Calculated properties

CaAl2SiO6 [Cc], Zn substituting for Al (4-fold site), 1 in 8 | DFT (r2SCAN) | total magnetization of the cell: 1 Bohr magnetons | maximum spin magnetic moment on a single atom: 0.432 Bohr magnetons
Ag2O3 [Fdd2], palladium at the silver position, 1 in 12 | DFT (r2SCAN) | total magnetization of the cell: 1 Bohr magnetons | maximum spin magnetic moment on a single atom: 0.482 Bohr magnetons
defect chalcopyrite CdAl2S4, neutral cadmium vacancy, 35-atom cell | DFT (LDA) | total magnetization of the cell: 2 Bohr magnetons | maximum spin magnetic moment on a single atom: 0.388 Bohr magnetons
ordered Cd0.5Zn0.5S0.625Te0.375 [P3m1], neutral tellurium vacancy (next to 4 Zn), 48-atom cell | vdW-DF2 | total magnetization of the cell: 0.044 Bohr magnetons | maximum spin magnetic moment on a single atom: 0.007 Bohr magnetons
WMn2Si [P4/mmm], germanium at the silicon position, 1 in 8 | DFT (PBEsol) (remark: doubtful) | total magnetization of the cell: 0.402 Bohr magnetons | maximum spin magnetic moment on a single atom: 0.031 Bohr magnetons
tetragonal SrHfO3 [I4/mcm], potassium at the strontium position, 1 in 6 | DFT (r2SCAN) | total magnetization of the cell: 1 Bohr magnetons | maximum spin magnetic moment on a single atom: 0.081 Bohr magnetons
K4Ta3BiO12 [Im-3m], titanium at the tantalum position, 1 in 6 | DFT (PBEsol) (remark: doubtful) | total magnetization of the cell: 0.316 Bohr magnetons | maximum spin magnetic moment on a single atom: 0.021 Bohr magnetons
CrPtPd6 [P4/mmm], neutral Pt-on-Pd antisite (site 1 of 2), 32-atom cell | DFT (PBEsol) (remark: doubtful) | total magnetization of the cell: 7.115 Bohr magnetons
V2CS [P6_3/mmc], chromium at the vanadium position, 1 in 16 | DFT (r2SCAN) (remark: doubtful) | total magnetization of the cell: 2.735 Bohr magnetons
AcOBr [P4/nmm], selenium at the bromine position, 25% Se | SCAN | total magnetization of the cell: 1 Bohr magnetons | maximum spin magnetic moment on a single atom: 0.470 Bohr magnetons
NiRhF6 [R-3], platinum at the nickel position, 1 in 4 | MVS | total magnetization of the cell: 8 Bohr magnetons | maximum spin magnetic moment on a single atom: 1.880 Bohr magnetons
AgH3NBr [P2_1/m], carbon at the nitrogen position, 1 in 12 | DFT (r2SCAN) | total magnetization of the cell: 1 Bohr magnetons | maximum spin magnetic moment on a single atom: 0.139 Bohr magnetons
rhombohedral Mn5Al8, silver at the manganese position (next to 6 Al and 6 Mn), 1 in 10 | DFT (r2SCAN) (remark: doubtful) | total magnetization of the cell: 26.63 Bohr magnetons
Pb2SO4F2 [C2/c], selenium at the fluorine position, 1 in 8 | DFT (r2SCAN) | total magnetization of the cell: 1 Bohr magnetons
CaSn2S5 [Pmmn], neutral calcium vacancy, 32-atom cell | TM | total magnetization of the cell: 2 Bohr magnetons | maximum spin magnetic moment on a single atom: 0.285 Bohr magnetons
BaMg2S3 [Immm], neutral magnesium vacancy, 30-atom cell | PBEsol+SOC (remark: doubtful: the moment doesn't fit the electron count, so bands are partly filled on this k-mesh) | total magnetization of the cell: 0.676 Bohr magnetons | maximum spin magnetic moment on a single atom: 0.085 Bohr magnetons | maximum absolute local orbital moment: 0.002 Bohr magnetons